DFT results

## Sr₂SnO₄ (Cmce, orthorhombic), holes
HSE06+SOC results
Seebeck coefficient at 900 K (doping 1e+18 per cm³): 894 μV/K
Seebeck coefficient at 900 K (doping 1e+19 per cm³): 696 μV/K
Seebeck coefficient at 900 K (doping 1e+20 per cm³): 497 μV/K
Seebeck coefficient at 900 K (doping 1e+21 per cm³): 302 μV/K

## BiSbTe₃ (P2₁/m, monoclinic), holes
r2SCAN+SOC results
remark: The undoped crystal's own electrons and holes change the coefficient by 10 μV/K or more up to 10¹⁸ per cm³ at 300 K, up to 10²⁰ at 600 K and up to 10²⁰ at 900 K, and the second set's often at heavier doping and lower temperature too. Those values, of which some even have their sign reversed, hang on the gap, and on giving electrons and holes the same relaxation time. r2SCAN usually makes a gap too narrow. HSE06 gives these bands a gap of 0.33 eV
Seebeck coefficient at 900 K (doping 1e+19 per cm³): -2 μV/K

## CuGaTe₂ (P3m1, trigonal), holes
HSE06+SOC results
Seebeck coefficient at 900 K (doping 1e+18 per cm³): -54 μV/K
Seebeck coefficient at 900 K (doping 1e+19 per cm³): -48 μV/K
Seebeck coefficient at 900 K (doping 1e+20 per cm³): 11 μV/K
Seebeck coefficient at 900 K (doping 1e+21 per cm³): 67 μV/K

## InSbTe2 (R3m), holes
r2SCAN+SOC results
remark: The undoped crystal's own electrons and holes change the coefficient by 10 μV/K or more up to 10²⁰ per cm³ at 300 K, up to 10²⁰ at 600 K and up to 10²⁰ at 900 K, and the second set's often at heavier doping and lower temperature too. Those values hang on the overlap, and on giving electrons and holes the same relaxation time. r2SCAN can close a real gap. HSE06 gives these bands no gap
Seebeck coefficient at 900 K (doping 1e+18 per cm³): 1 μV/K
Seebeck coefficient at 900 K (doping 1e+19 per cm³): 6 μV/K

## Zr₂N₂Se (P6₃/mmc, hexagonal), holes
r2SCAN+SOC results
remark: The undoped crystal's own electrons and holes change the coefficient by 10 μV/K or more up to 10¹⁸ per cm³ at 600 K and up to 10¹⁹ at 900 K, and the second set's often at heavier doping and lower temperature too. Those values hang on the gap, and on giving electrons and holes the same relaxation time. r2SCAN usually makes a gap too narrow. HSE06 gives these bands a gap of 1.13 eV
Seebeck coefficient at 900 K (doping 1e+18 per cm³): 79 μV/K

## AsTeSe₃ (P2₁/m, monoclinic), electrons
HSE06+SOC results
Seebeck coefficient at 900 K (doping 1e+18 per cm³): 6 μV/K
Seebeck coefficient at 900 K (doping 1e+19 per cm³): 6 μV/K

## MgPd₂PtO₆ (Cmmm, orthorhombic), electrons
HSE06+SOC results
Seebeck coefficient at 900 K (doping 1e+18 per cm³): 168 μV/K
Seebeck coefficient at 900 K (doping 1e+19 per cm³): 136 μV/K
Seebeck coefficient at 900 K (doping 1e+20 per cm³): -172 μV/K
Seebeck coefficient at 900 K (doping 1e+21 per cm³): -214 μV/K

## margarite (CaAl₄Si₂O₁₀(OH)₂), electrons
HSE06+SOC results
Seebeck coefficient at 900 K (doping 1e+18 per cm³): -528 μV/K
Seebeck coefficient at 900 K (doping 1e+19 per cm³): -332 μV/K
Seebeck coefficient at 900 K (doping 1e+20 per cm³): -150 μV/K

## Mo₂TeSe₂S (P3m1, trigonal), electrons
r2SCAN+SOC results
remark: The undoped crystal's own electrons and holes change the coefficient by 10 μV/K or more up to 10²⁰ per cm³ at 300 K, up to 10²⁰ at 600 K and up to 10²⁰ at 900 K, and the second set's often at heavier doping and lower temperature too. Those values, of which some even have their sign reversed, hang on the overlap, and on giving electrons and holes the same relaxation time. r2SCAN can close a real gap. HSE06 gives these bands no gap
Seebeck coefficient at 900 K (doping 1e+21 per cm³): -35 μV/K

## Heusler LiAg₂In (Fm-3m, cubic), electrons
HSE06+SOC results
Seebeck coefficient at 900 K (doping 1e+18 per cm³): 1 μV/K
Seebeck coefficient at 900 K (doping 1e+19 per cm³): 1 μV/K
Seebeck coefficient at 900 K (doping 1e+20 per cm³): 1 μV/K
Seebeck coefficient at 900 K (doping 1e+21 per cm³): 1 μV/K

## SiC (P6₃mc, hexagonal), holes
r2SCAN+SOC results
Seebeck coefficient at 900 K (doping 1e+19 per cm³): 544 μV/K
Seebeck coefficient at 900 K (doping 1e+20 per cm³): 347 μV/K
Seebeck coefficient at 900 K (doping 1e+21 per cm³): 162 μV/K

## TiRhBi (F-43m), holes
HSE06+SOC results
Seebeck coefficient at 900 K (doping 1e+18 per cm³): 669 μV/K
Seebeck coefficient at 900 K (doping 1e+19 per cm³): 548 μV/K
Seebeck coefficient at 900 K (doping 1e+20 per cm³): 353 μV/K
Seebeck coefficient at 900 K (doping 1e+21 per cm³): 178 μV/K